Computed values

- monoclinic Tl2(OH)Br (P2_1/m): r2SCAN+rVV10 H 1s electron count per atom (filled states) 0.3, DOS-weighted average of E − E_VBM over occupied H 1s states -5.50 eV, Br 4p electron count per atom (filled states) 5.4, DOS-weighted average of E − E_VBM over occupied Br 4p states -1.86 eV
- orthorhombic RhGeO4 (Cmmm): DFT (r2SCAN) O 2p electron count per atom (filled states) 4.9, DOS-weighted average of E − EF over occupied O 2p states -4.23 eV
- orthorhombic Ag4SeF2 (Fdd2): DFT (r2SCAN) Ag 4d electron count per atom (filled states) 9.9, DOS-weighted average of E − EF over occupied Ag 4d states -3.29 eV, Se 4p electron count per atom (filled states) 4.8, DOS-weighted average of E − EF over occupied Se 4p states -3.28 eV, F 2p electron count per atom (filled states) 5.7, DOS-weighted average of E − EF over occupied F 2p states -4.66 eV
- tetragonal LaAu2GaSi (P4/nmm): DFT (r2SCAN) La 5d electron count per atom (filled states) 2.2, DOS-weighted average of E − EF over occupied La 5d states -2.66 eV, La 4f electron count per atom (filled states) 0.2, DOS-weighted average of E − EF over occupied La 4f states -2.06 eV, Au 5d electron count per atom (filled states) 9.5, DOS-weighted average of E − EF over occupied Au 5d states -5.46 eV